First-principles data

At the RPBE//rev-vdW-DF2 level, the CH3C(N)NCH2 adsorbate on Cu(111) (remark: the same calculation in rev-vdW-DF2 missed its lab check) shows a formation energy w.r.t. CH4(g) + NH3(g) + H2(g) of 6.20 eV.
According to HISS, N-doped amorphous In-Zn-O (one N_O, In:Zn = 1:5) (at an O site originally bonded to Zn at 1.93 Å, Zn at 1.99 Å, Zn at 2.04 Å, Zn at 2.07 Å) (remark: a learned potential made the glass; not checked against measurements, and a related check on crystals missed; a single hole may be bound too weakly; one site in one model) has a U_eff of -0.40 eV.
According to rev-vdW-DF2//r2SCAN+rVV10, the reaction PH3(g) → PH2* + H* (dissociative adsorption; PH2 goes to the Ge atom and H to the Sn atom) at the two atoms of one dimer (bare Ge and bare Sn) on clean Ge(001)-2x1 (2.56 nm² cell) (remark: r2SCAN+rVV10 missed its lab check on barriers) has an activation barrier relative to the adsorbed state of 1.12 eV, an apparent activation energy (TS relative to the separated reactants) of 0.25 eV and a reverse reaction barrier of 1.10 eV.
According to PBEsol, the step edge parallel to [001] between (110) terraces of cubic AlNi in Pm-3m (unreconstructed, one layer high, from the vicinal (430) surface with terraces 14.2 Å wide, lowest-energy edge termination in PBEsol at midway chemical potentials, whose least coordinated atom is Al with 8 neighbours, with 0.5 more Al atoms per period than the crystal and its terraces would have) (remark: such dipoles came out smaller than the few measured ones) has a step-induced dipole moment μ per edge repeat (μ > 0 lowers the work function) of 0.266 D.
According to PBEsol, anatase-type TiO2 containing 1 oxygen vacancy and 2 Ti-site Gd for every 12 formula units (lowest arrangement found, stress-free, space group P1, the ideal anatase cell's axes a ≤ b) (remark: not checked against measurements; the anatase cell is partly reconstructed; an anion lies between two sites, so this means little; the cell is polar, so this may be a frozen ferroelectric's response; includes local shifts around the defects) has a polarization P from ionic displacements and formal charges of 22.4 μC/cm².
At the r2SCAN+rVV10 level, the reaction AlMe3 → AlMe2* + Me* (AlMe3 = trimethylaluminium) on Cu2O(100) with 5.6×10¹⁴ cm⁻² bridging OH (copper native oxide model) (1.43 nm² cell) (remark: not checked against measurements) shows an E(adsorbed products) − E(separated reactants), with the surface annealed of -1.03 eV.
According to ωB97M-V//ωB97X-D3(BJ), gaseous RhF (name: rhodium monofluoride) (remark: not checked against measurements; a ground state's spin is unsure) has an electron affinity (adiabatic) of 1.08 eV.
According to HSE06 on r2SCAN geometries, an O atom (bonded to 1 In, 1 Ga and 2 Zn; 2.52 Å from the defect) at an O vacancy (charge 0; the missing O was bonded to 3 In and 1 Zn; nearest metals In at 1.3 Å, In at 2.1 Å, Zn at 2.2 Å, In at 2.9 Å and Ga at 3.0 Å) in amorphous form of InGaZnO4 (remark: such values missed their lab check; a learned potential made the glass) has an electric quadrupole coupling constant C_Q of the O-17 nucleus of -2.32 MHz.